Computed values

| Crystal | Symmetry | Theory | Density of states within about 0.2 eV of the Fermi energy [states/eV per atom] | Mean carrier speed at the Fermi energy [10⁵ m/s] | Near-EF spin polarization [%] | Maximum local spin moment [μB] |
|---|---|---|---|---|---|---|
| WMn2Zn | P4/mmm, tetragonal | r²SCAN | 0.647 | 3.349 | 27.99 | 3.335 |